First-principles data

With r²SCAN, we obtain for YbNpP$_2$O$_8$ [C2, monoclinic] a magnetisation of 0.23 T and a spin polarisation at Fermi level of 100 %. Calculations on RbLiPuCl5 [C2/c] with r²SCAN+U yield a magnetisation of 0.23 T. Calculations on Ir$_4$RuFe [Pmmm, orthorhombic] with r²SCAN yield a magnetisation of 0.38 T and a spin polarisation at Fermi level of -5 %. Calculations on Cr$_2$GeVTe$_6$ [R3, rhombohedral] with r²SCAN+rVV10 yield a magnetisation of 0.33 T and a spin polarisation at Fermi level of 57 %.